Simulation summary

Task: estimate the LDA result for SnC3Si12 (I-4m2).
Answer: volume 16 Å³/atom

Q: What does PBEsol give for a Ni3Cd2Sn2(001) slab (C2/m) (9.8-Å-thick slab)?
A: The density of states within about 0.2 eV of the Fermi level is 0.711 states/eV per atom.